Calculated properties

A surface N atom (bonded to 2 H and Si, and to Hf of the adsorbate; donating an H bond to N; 0.2 Å above the adsorbate-free surface's top heavy atom) beside the adsorbed product of the step N-Hf(NMe2)3* + N2H4 → N-Hf(NMe2)2(NHNH2)* + HNMe2 (earlier: Hf(NMe2)4 binds at N-H and loses NMe2 as HNMe2) on β-Si3N4(0001) with 6.0 NH2 and 6.0 NH per nm² (coverage 0.67 per nm²) was studied in HSE06 ΔSCF on r²SCAN+rVV10 geometries (remark: its lab check passed, but had no case like this; the product may have lower forms), where its nitrogen 1s ionisation energy referred to the adsorbate-free surface's vacuum level after calibration against a single measured line equals 402.28 eV and its N 1s relative binding energy (substrate line set to zero) equals 1.84 eV.
An N atom (bonded to 5 Ti at 2.06 to 2.13 Å; 2.2 Å into the electrode from the electrode's outer plane) in a stack of TiN(001)/a-HfO₂/TiN(001) (+5.2 O/nm²) was studied in r²SCAN ΔSCF (remark: atoms' shifts narrowly missed their lab check; one small model of the interface; the stack has a lower, rebuilt form), where its nitrogen 1s photoelectron binding energy Eb below the Fermi level, calibrated to one experimental reference line equals 396.73 eV and its N 1s core-level shift relative to the mean binding energy inside the electrode equals -0.56 eV.
Within PBEsol ΔSCF on r²SCAN+rVV10 geometries, an N atom (in H3N2; bonded to 2 H and N, and to Ru of the surface) of the adsorbed product of the step N2H4 → NHNH2* + H* (N2H4 dissociates at a bond to H) on Ru(0001), with a quarter layer of O in hcp hollows (2×2) (coverage 0.99 per nm²) (remark: the product may have lower forms) is found to have a binding energy of the N 1s photoemission line (zero at the Fermi level, calibrated using one measured line) of 400.65 eV.
A surface N atom (bonded to 6 Ti; 2.3 Å below the surface's top heavy atom; one of 12 alike) of (111)-oriented TiN with O on every N site of the next growth layer and H attached to one of every three such O atoms was studied in r²SCAN ΔSCF on r²SCAN+rVV10 geometries (remark: its lab check passed, but had no case like this; an idealized termination), where its binding energy of the N 1s photoemission line (zero at the Fermi level, calibrated using one measured line) equals 397.35 eV, its N 1s relative binding energy (substrate line set to zero) equals 0.13 eV, its initial-state contribution to the N 1s core-level shift relative to the substrate peak equals 0.08 eV and its screening component of the substrate-referenced nitrogen 1s binding-energy shift equals 0.05 eV.